Calculated properties

pyroxmangite (MnSiO3) by a test of r²SCAN+U's magnetic order (no splitting calculated) (remark: not an altermagnet) -> average altermagnetic splitting ⟨ΔE⟩ from HSE06 0.000 eV
Ba4Fe4O11 [P1] by a test of r²SCAN's magnetic order (no splitting calculated) (remark: not an altermagnet) -> average altermagnetic splitting ⟨ΔE⟩ from HSE06 0.000 eV
Ni3K2F8 [C2/m] by a test of r²SCAN+U's magnetic order (no splitting calculated) (remark: not an altermagnet) -> average altermagnetic splitting ⟨ΔE⟩ from HSE06 0.000 eV
MnAsO4 [P21/c] by a test of r²SCAN+U's magnetic order (no splitting calculated) (remark: not an altermagnet) -> average altermagnetic splitting ⟨ΔE⟩ from HSE06 0.000 eV